We ran r2SCAN on Tl3V5O14 in P31m (remark: signs depend on the cell's orientation) and found that its second-order non-linear optical coefficient d31 is -17.6 pm/V, its second-order non-linear optical coefficient d33 is -3.24 pm/V and its second-order non-linear optical coefficient d11 is 2.18 pm/V.
When CaGa$_2$O$_4$ in Pna2$_1$, #33 is calculated with r2SCAN (remark: signs depend on the cell's orientation), the second-order non-linear optical coefficient d33 is 0.44 pm/V, the second-order non-linear optical coefficient d32 is -0.20 pm/V and the second-order non-linear optical coefficient d31 is 0.12 pm/V.
When ScGa$_3$N$_4$ in Cm, #8 is calculated with r2SCAN (remark: signs depend on the cell's orientation), the second-order non-linear optical coefficient d31 is -8.86 pm/V, the second-order non-linear optical coefficient d32 is 8.41 pm/V, the second-order non-linear optical coefficient d12 is 3.95 pm/V, the second-order non-linear optical coefficient d11 is -3.87 pm/V, the second-order non-linear optical coefficient d33 is 2.17 pm/V and the second-order non-linear optical coefficient d13 is 1.95 pm/V.
When CaSb$_2$S$_4$ in C2, #5 is calculated with r2SCAN (remark: signs depend on the cell's orientation), the second-order non-linear optical coefficient d22 is 8.04 pm/V, the second-order non-linear optical coefficient d23 is -7.01 pm/V, the second-order non-linear optical coefficient d16 is 6.32 pm/V and the second-order non-linear optical coefficient d14 is -4.52 pm/V.
We ran r2SCAN on ZnGa$_2$Se$_3$S in P1, #1 (remark: signs depend on the cell's orientation) and found that its second-order non-linear optical coefficient d14 is -29.7 pm/V, its second-order non-linear optical coefficient d32 is -2.84 pm/V, its second-order non-linear optical coefficient d23 is -2.57 pm/V, its second-order non-linear optical coefficient d31 is 2.31 pm/V, its second-order non-linear optical coefficient d13 is -2.02 pm/V and its second-order non-linear optical coefficient d22 is -1.89 pm/V.
When CaSn(SO$_4$)$_3$ in R3c, #161 is calculated with r2SCAN (remark: signs depend on the cell's orientation), the second-order non-linear optical coefficient d33 is 1.00 pm/V, the second-order non-linear optical coefficient d22 is 0.23 pm/V and the second-order non-linear optical coefficient d31 is 0.17 pm/V.
We ran r2SCAN on orthorhombic LaTaO$_4$ (remark: signs depend on the cell's orientation) and found that its second-order non-linear optical coefficient d33 is 5.39 pm/V, its second-order non-linear optical coefficient d31 is 2.35 pm/V and its second-order non-linear optical coefficient d32 is 0.50 pm/V.
We ran r2SCAN on Ag$_2$CdGeS$_4$ in Pna2$_1$, #33 (remark: signs depend on the cell's orientation) and found that its second-order non-linear optical coefficient d33 is -23.8 pm/V, its second-order non-linear optical coefficient d31 is 9.72 pm/V and its second-order non-linear optical coefficient d32 is 6.65 pm/V.